r2SCAN run on tetragonal Ta3Ru (space group P4/mmm, No. 123) finished: shear modulus = 103 GPa, Young's modulus = 271 GPa
r²SCAN+rVV10 run on monoclinic RbY3Te8 (space group P21/c, No. 14) finished: shear modulus = 21 GPa, Young's modulus = 52 GPa
r2SCAN run on ScMo2In2C2 (space group P63/mmc) finished: shear modulus = 79 GPa, Young's modulus = 202 GPa
r2SCAN run on SrSn3F12 (space group P21) finished: shear modulus = 13 GPa, Young's modulus = 31 GPa
r²SCAN+rVV10 run on cubic ordered In1.5Ga0.5O3 (space group Ia-3, No. 206) finished: shear modulus = 72 GPa, Young's modulus = 191 GPa
PBEsol run on cubic ruthenium(VIII) oxide (space group I-43m, No. 217) finished: shear modulus = 2 GPa, Young's modulus = 5 GPa
r²SCAN+rVV10 run on beta-potassium bismuth disulfide finished: shear modulus = 27 GPa, Young's modulus = 67 GPa
r2SCAN run on orthorhombic Zn2Ga7As9 (space group Imm2, No. 44) finished: shear modulus = 31 GPa, Young's modulus = 81 GPa
r2SCAN run on tetragonal Sc4HfSiO4(AsO4)4 (space group I41/a, No. 88) finished: shear modulus = 83 GPa, Young's modulus = 215 GPa
r2SCAN run on K3CuO2 (space group P41212) finished: shear modulus = 13 GPa, Young's modulus = 34 GPa
r2SCAN run on cubic Th3Os4Si4 (space group I-43m, No. 217) finished: shear modulus = 73 GPa, Young's modulus = 194 GPa
r²SCAN+rVV10 run on LiBaP (space group P63/mmc) finished: shear modulus = 32 GPa, Young's modulus = 77 GPa
r2SCAN run on spinel nickel cobalt sulphide finished: shear modulus = 60 GPa, Young's modulus = 158 GPa
r2SCAN run on Zr2Ti5Al13 (space group P4/mmm) finished: shear modulus = 76 GPa, Young's modulus = 185 GPa
r2SCAN run on trigonal Fe2Ge (space group P-3m1, No. 164) finished: shear modulus = 72 GPa, Young's modulus = 184 GPa
r²SCAN+rVV10 run on rhombohedral Th2BiSe (space group R-3m, No. 166) finished: shear modulus = 33 GPa, Young's modulus = 89 GPa
r²SCAN+rVV10 run on trigonal CsSc6Te6Se3 (space group P-31m, No. 162) finished: shear modulus = 14 GPa, Young's modulus = 36 GPa
PBEsol run on monoclinic Ti2Ir3Zn (space group C2/m, No. 12) finished: shear modulus = 105 GPa, Young's modulus = 276 GPa
r²SCAN+rVV10 run on tetragonal ordered Mg0.4Cd0.6Te0.2Se0.8 (space group I-4m2, No. 119) finished: shear modulus = 15 GPa, Young's modulus = 40 GPa
r2SCAN run on half-Heusler TiRhSb finished: shear modulus = 62 GPa, Young's modulus = 164 GPa
r2SCAN run on Ti9N11 (space group P4/mmm) finished: shear modulus = 133 GPa, Young's modulus = 338 GPa
r²SCAN+D4 run on monoclinic Lu4Hf3Se12 (space group C2/m, No. 12) finished: shear modulus = 21 GPa, Young's modulus = 52 GPa
r2SCAN run on tetragonal MoGaAl (space group I41/amd, No. 141) finished: shear modulus = 111 GPa, Young's modulus = 271 GPa
r2SCAN run on rhombohedral LiMn2Si2Te6 (space group R3, No. 146) finished: shear modulus = 19 GPa, Young's modulus = 47 GPa
r²SCAN+rVV10 run on monoclinic CaHf2SnS6 (space group C2/m, No. 12) finished: shear modulus = 31 GPa, Young's modulus = 76 GPa
r2SCAN run on triclinic (NH4)3CsSn4F12 (space group P1, No. 1) finished: shear modulus = 5 GPa, Young's modulus = 14 GPa
r2SCAN run on monoclinic Nb3O7 (space group C2/m, No. 12) finished: shear modulus = 65 GPa, Young's modulus = 173 GPa
r2SCAN run on rhombohedral PdAlO2 (space group R-3m, No. 166) finished: shear modulus = 103 GPa, Young's modulus = 265 GPa
r2SCAN run on monoclinic LiBeAlSi3As6 (space group P21, No. 4) finished: shear modulus = 45 GPa, Young's modulus = 111 GPa
r2SCAN run on tetragonal Rh3PdBe3 (space group I4mm, No. 107) finished: shear modulus = 101 GPa, Young's modulus = 262 GPa
r2SCAN run on tetragonal Ti15Ga5Sn4 (space group I4/mcm, No. 140) finished: shear modulus = 69 GPa, Young's modulus = 173 GPa
r²SCAN+rVV10 run on triclinic Hg2OCl (space group P-1, No. 2) finished: shear modulus = 6 GPa, Young's modulus = 18 GPa